First-principles data

Hf5C4N (R-3m, #166), biaxially strained by +2.4% in the (0001) plane / r2SCAN meta-GGA / D(E) averaged from about 0.2 eV below to about 0.2 eV above E_F 0.135 states/eV per atom / average in-plane stress (σ_xx + σ_yy)/2 (tensile > 0) 12.89 GPa
Sn3SiGe4 (R3, #146), biaxially strained by -1% in the (0001) plane / r2SCAN meta-GGA / D(E) averaged from about 0.2 eV below to about 0.2 eV above E_F 0.284 states/eV per atom / strain energy 1.801 meV/atom / average in-plane stress (σ_xx + σ_yy)/2 (tensile > 0) -1.089 GPa
ZnSiAs2 (P4/mmm, #123) / vdW-DF (remark: doubtful: it relaxed to a cell whose proportions differ from the given one's by over 8%) / D(E) averaged from about 0.2 eV below to about 0.2 eV above E_F 0.410 states/eV per atom / average v_F 9.337 10⁵ m/s
NiPd5Ge3 (Amm2, #38), +3.6% [010] uniaxial strain / DFT (PBE) / D(E) averaged from about 0.2 eV below to about 0.2 eV above E_F 0.242 states/eV per atom
Li2RhAl (F-43m), +2.4% uniaxial strain along [110] / r2SCAN meta-GGA / D(E) averaged from about 0.2 eV below to about 0.2 eV above E_F 0.317 states/eV per atom / average v_F 8.106 10⁵ m/s / strain energy 2.920 meV/atom / σ (uniaxial, tension positive) 2.997 GPa
Nb / PBE+SOC / D(E) averaged from about 0.2 eV below to about 0.2 eV above E_F 1.541 states/eV per atom / average v_F 5.505 10⁵ m/s
La3Al (Pm-3m) / optB88-vdW (remark: doubtful) / D(E) averaged from about 0.2 eV below to about 0.2 eV above E_F 1.273 states/eV per atom / average v_F 3.117 10⁵ m/s
NbTiCa2O6 (P4/mmm, #123) / DFT (PBEsol) / D(E) averaged from about 0.2 eV below to about 0.2 eV above E_F 0.194 states/eV per atom
WSnS2Se2 (P2/m, #10), at p = 2 GPa / DFT-LDA / D(E) averaged from about 0.2 eV below to about 0.2 eV above E_F 0.423 states/eV per atom
Se (Pmma, #51) / DFT-LDA / D(E) averaged from about 0.2 eV below to about 0.2 eV above E_F 0.461 states/eV per atom / average v_F 10.01 10⁵ m/s
MoWNbS6 (Cm, #8) / PBE+D3(BJ) / D(E) averaged from about 0.2 eV below to about 0.2 eV above E_F 0.337 states/eV per atom
hcp Ti / rev-vdW-DF2 / D(E) averaged from about 0.2 eV below to about 0.2 eV above E_F 1.031 states/eV per atom / average v_F 2.628 10⁵ m/s